formula	space group	method	density [g/cm³]	energy above competing phases [meV/atom]	cohesive energy [eV/atom]	states at Fermi level [per eV per atom]
trigonal Ga7Au12La2	P-3	r2SCAN	12.87	9	3.72	0.42